r2SCAN predicts that the RhAl(110)/O-terminated α-quartz SiO₂(0001) coincidence interface with Si substituted on Rh sites (energetically preferred site, 1.25 nm² of interface per solute atom, 10:6 surface cells matched at 0°, mismatch strain of 0.9% and -1.1% taken up by SiO₂) (remark: an idealized interface, with no sites tried inside the SiO2; the partner has distorted) has a r_min(Si–Rh) measured from the solute of 2.45 angstrom, a r_min(Si–Al) measured from the solute of 2.82 angstrom, a r_min(Si–O) measured from the solute of 3.37 angstrom, a QTAIM charge of the Si solute of 0.50 e and a Voronoi volume of the Si solute of 16.0 Å³. r2SCAN predicts that Si at the coherent interface of Rh(111) with Ru(0001) (most stable site, one solute atom per 0.75 nm², matched at 1:1 surface cells, rotated by 0°, Ru strained by -0.6% and -0.6%) (remark: an idealized interface, with no sites tried inside the Ru) has a r_min(Si–Rh) measured from the solute of 2.64 angstrom, a QTAIM charge of the Si solute of 0.62 e and a Voronoi volume of the Si solute of 13.4 Å³. r2SCAN gives Si solute at the Σ9(114)[1-10] STGB in fcc Rh (optimal segregation site, A = 1.23 nm² per solute atom) a r_min(Si–Rh) measured from the solute of 2.49 angstrom, a QTAIM charge of the Si solute of 0.80 e and a Voronoi volume of the Si solute of 13.3 Å³.